| Compound | Symmetry | Case | Functional | 3D migration barrier of interstitial H [eV] |
|---|---|---|---|---|
| MgZn3O4 | P-43m | ion: H, by: interstitial, directions: 3 | r2SCAN (on a learned potential's structures, which DFT didn't relax again where its forces were small, with any size correction from that potential's own relaxations) | 0.71 |
| perovskite barium tin oxide | - | ion: H, by: interstitial, directions: 3 | r2SCAN (on a learned potential's structures, which DFT didn't relax again where its forces were small, with any size correction from that potential's own relaxations) | 0.38 |
| cubic SrTiO3 | Pm-3m | ion: H, by: interstitial, directions: 3 | r2SCAN (on a learned potential's structures, which DFT didn't relax again where its forces were small, with any size correction from that potential's own relaxations) | 0.32 |